First-principles data

We ran r²SCAN on F_i in a-In-Ga-Zn-O (In:Ga:Zn = 5:1:6) (charge -1, as a fluoride ion, with F bonded to Ga at 2.02 Å, In at 2.33 Å, Zn at 2.45 Å) (remark: a learned potential made the glass) and found that its wavenumber of the highest harmonic normal mode of the defect in a frozen host is 305 cm⁻¹ and its net Bader charge of that fluorine atom is -0.81 e.

When Cl interstitial in amorphous Ga-Zn-O (Ga:Zn = 1:5) (charge -1, as a chloride ion, with Cl bonded to Zn at 2.35 Å, Zn at 2.47 Å) is calculated with r²SCAN (remark: a learned potential made the glass), the wavenumber of the highest harmonic normal mode of the defect in a frozen host is 242 cm⁻¹ and the net Bader charge of that chlorine atom is -0.68 e.

When the F_O defect in a-Ga-Zn-O (Ga/Zn = 2/1) (charge state +1, fluoride ion, F–Ga bond lengths 1.91 and 1.91 Å) is calculated with r²SCAN (remark: a learned potential made the glass), the wavenumber of the highest harmonic normal mode of the defect in a frozen host is 464 cm⁻¹ and the net Bader charge of that fluorine atom is -0.77 e.

We ran r²SCAN on interstitial Cl in amorphous Ga2O3 (charge -1, as a chloride ion, with Cl bonded to Ga at 2.63 Å) (remark: a learned potential made the glass) and found that its wavenumber of the highest harmonic normal mode of the defect in a frozen host is 228 cm⁻¹ and its net Bader charge of that chlorine atom is -0.72 e.